When a (001) superlattice of perovskite SrZrO3 and BaZrO3 (1 and 1 cation planes in turn, stress-free, space group P21/m, pseudocubic axes a ≤ b) is calculated with PBEsol (remark: not checked against measurements), the lattice parameter a is 4.122 Å, the b lattice parameter is 4.149 Å, the unit-cell dimension c is 4.139 Å, the Vf.u. is 70.78 Å^3, the mean interoctahedral B–X–B bond angle is 162.1 deg and the largest absolute difference between a cell angle and 90° is 0.1 deg.
When a Zn atom (bonded to 5 O; to 6 O without the defect; 2.47 Å from the defect) at an O vacancy (charge +2; the missing O was bonded to 2 In and 2 Zn; nearest metals In at 2.2 Å, Zn at 2.5 Å, Zn at 2.5 Å, Zn at 2.9 Å and Zn at 3.2 Å) in amorphous mixed oxide of indium, gallium and zinc in the atomic proportions 5:1:6 is calculated with HSE06 on r2SCAN geometries (remark: such values missed their lab check; a learned potential made the glass; includes a lasting rearrangement of the glass), the zinc-67 quadrupolar coupling C_Q is 15.6 MHz.
We ran r2SCAN+rVV10 with HSE06 band edges on a copper dopant on a germanium site in cristobalite-like germanium(IV) selenide (I-42d, No. 122) (optimal growth conditions for doping, Cu at -0.5 eV and Ge at -0.9 eV on a chemical-potential scale where the pure elements are 0) (remark: an unsure finite-size correction; not checked against measurements) and found that its formation energy E_f of the defect with charge -3 for a Fermi level at the top of the valence band is 6.09 eV.
We ran HSE06 on H_i near the HfO2/GaN(0001) interface (Ga-face (0001) GaN/amorphous HfO2 interface 1, 1.0 Å on the a-HfO2 side, bonded to 1 O in charge state +1, to 2 Hf in charge state -1) (remark: one site in one model; a metastable level; the H stays a proton, with its electrons on the stack's own atoms; not converged with the cell's size; this method missed its lab check; includes rebonding) and found that its ΔQ between the relaxed geometries of charge states 0 and -1 is 24.7 amu^½ Å.
We ran rev-vdW-DF2 on a bilayer of GaSe-type Ga2SeTe (Se-Ga-Ga-Te from the bottom) on ZrSe2 in AbC AbbA stacking (stacking written from the bottom layer up, anion sites capitalized, lattice mismatch fully accommodated by strain) (remark: not checked against measurements; rough, as the gap is nearly or fully closed) and found that its VBM relative to the vacuum level above is -4.956 eV and its conduction band edge with respect to the vacuum level above the slab is -4.910 eV.
When diffusion of zinc in bulk ruthenium is calculated with r2SCAN (remark: this method missed its lab check), the activation energy for diffusion (including any defect formation energy) is 4.71 eV.
When Ag on Al's site in alpha-Al2O3 (R-3c) (charge +1, spin 1/2, about C1 symmetry, nucleus: O with 3 Al at 1.83 to 1.94 Å and 1 Ag at 2.07 Å, 2.07 Å from the atom with the most spin) is calculated with r2SCAN on HSE06 geometries, the nuclear quadrupole coupling constant of ¹⁷O is -3.89 MHz and the integrated spin magnetization in the atom's Voronoi volume is 0.221 electrons.
When a C atom (in C2H6Al; bonded to 3 H and Al; one of 2 alike) of the adsorbed product of the step O-H* + AlMe3 → O-AlMe2* + CH4 on GaN(0001), with OH on three in four of the top Ga atoms and H2O on the rest (coverage 0.95 per nm²) is calculated with HSE06 ΔSCF on r2SCAN+rVV10 geometries (remark: its lab check passed, but had no case like this; the slab has an unscreened polarization field; the surface is metastable, as it has a lower form; the slab's own field lowers the top's lines by roughly 0.2 eV against the substrate's; the product may have lower forms), the BE(C 1s) relative to E_vac of the surface prior to adsorption (single-line experimental calibration) is 287.95 eV.
When Si self-diffusion along the Σ3 (111)[1-10] symmetric tilt grain boundary in diamond-cubic Si (q = 0 e) is calculated with PBEsol (remark: not checked against measurements; a filled level lies in the conduction band, so the defect's own charge may not be the cell's), the Q along [1-10] (formation + migration) is 3.03 eV and the Q along [11-2] (formation + migration) is 3.03 eV.
When the reaction Co(Me-amd)2* → Co(Me-amd)* + Me-amd* on Si-terminated CoSi2(111) precovered with 6.1 Co per nm² (1.49 nm² cell, Me-amd: N,N'-dimethylacetamidinate) is calculated with RPBE//rev-vdW-DF2 (remark: the barrier may be too high, as the path starts above the reactants' lowest state; DFT didn't follow the whole path), the activation energy (Ea) relative to the adsorbed reactant state is 0.74 eV and the energy of the activated complex relative to the reactant in the gas phase is -0.48 eV.
When C migration toward the interior of RuAl at its Al/Ru-terminated (110) facet (1.3 C nm⁻², initial state: lowest-energy site ≤ 2.15 Å deep, final state: lowest-energy site 2.15–4.3 Å deep) is calculated with BEEF-vdW on rescaled rev-vdW-DF2 geometries (remark: not checked against measurements), the overall electronic energy barrier (w/o ZPVE) is 1.51 eV.
When a free-standing (001) film of 6 cation layers cut from monoclinic (P21/c) Hf0.5Zr0.5O2 (Hf and Zr in alternate planes, 2×1 cell, bare, doped with 1 Ta for Hf and 1 N for O per 53 Å² cell, dopants in the outermost cation layer at the face with the lower vacuum level before doping) is calculated with r2SCAN+rVV10 (remark: not checked against measurements), the layer-resolved mean bond-vector change on doping, cation layer 1 from the higher-E_vac face of the pristine film is 0.00 Å, the layer-resolved mean bond-vector change on doping, cation layer 2 from the higher-E_vac face of the pristine film is 0.00 Å, the layer-resolved mean bond-vector change on doping, cation layer 3 from the higher-E_vac face of the pristine film is 0.01 Å, the layer-resolved mean bond-vector change on doping, cation layer 4 from the higher-E_vac face of the pristine film is 0.02 Å, the layer-resolved mean bond-vector change on doping, cation layer 5 from the higher-E_vac face of the pristine film is 0.06 Å and the layer-resolved mean bond-vector change on doping, cation layer 6 from the higher-E_vac face of the pristine film is 0.10 Å.